{"formula": "K3HPo", "sg": "Pm-3m, no. 221", "xc": "r²SCAN+rVV10", "mean electron mass [m_e]": 0.50}